DFT results

[PBEsol] Au4C3 (R-3m): average volume per atom = 14.1 Å3/atom
[PBEsol] WTiO4 (Cmmm), +1% uniaxial deformation along [001]: unit-cell edge length a = 6.612 Å, b-axis length = 6.837 Å, unit-cell edge length c = 2.869 Å, mass per unit volume = 7.573 g/cm^3, avg. NN distance r_NN = 1.972 Å, min. Ti–1NN distance = 1.969 Å
[WC] infinite-layer CaFeO2 (P4/mmm): density of states within about 0.2 eV of the Fermi energy = 0.421 states/eV per atom, mean magnitude of the group velocity on the Fermi surface = 3.746 10⁵ m/s, DOS spin polarization near E_F = -61.94 %, shear modulus (VRH average) = 82.51 GPa, Young's modulus E in the Hill approximation = 202.4 GPa, single-crystal elastic constant C11 = 296.0 GPa
[PBEsol] Ni4AlSi (P-6m2): formation energy = -0.55 eV atom⁻¹
[PBE] cubic Laves phase LuAl2: average volume per atom = 19.5 Å3/atom
[PBE+D3(BJ)] ordered Mo0.5W0.5S2 (P-6m2), (0001)-plane biaxial strain: +1%: lowest optical phonon frequency at Γ (imaginary shown as negative) = 33.56 cm-1
[PBE] ZnGeN2 (R3m), -0.8% biaxial strain in the (0001) plane: lowest optical phonon frequency at Γ (imaginary shown as negative) = 126.4 cm-1
[MACE-MPA-0 (machine-learned potential)] ZnCdAl4O8 (F-43m) (remark: without LO-TO splitting): ω_max(Γ) = 787 cm-1
[r²SCAN] NaY2FeO6 (R-3), -1.5% uniaxial deformation along [0001]: average volume per atom = 11.5 Å3/atom
[PBE] FeNi2Pb2 (Pnma): calculated gap between occupied and unoccupied bands at the sampled k-points (may overestimate the band gap, reported as 0 below 0.1 eV) = 0.00 eV
[PBEsol] WRu (Cmmm), in the WMo lattice: density of states within about 0.2 eV of the Fermi energy = 1.258 states/eV per atom, mean magnitude of the group velocity on the Fermi surface = 4.215 10⁵ m/s
[LDA] Cs2MnTe2 (Ibam): max. atomic spin moment m_s = 4.682 μB